Computed values

At the DD-PBE0 on HSE06 geometries level, Na on Al's site in alpha-Al2O3 (R-3c) (charge -1, spin 1/2, about C1 symmetry, nucleus: Na with 6 O at 2.04 to 2.25 Å, part of the defect, 2.1 Å from the atom with the most spin) (remark: the isotropic part lacks core polarization) shows an isotropic ²³Na hyperfine coupling a of 8.17 MHz and an axial ²³Na hyperfine coupling b (A∥ = a + 2b) of 7.55 MHz.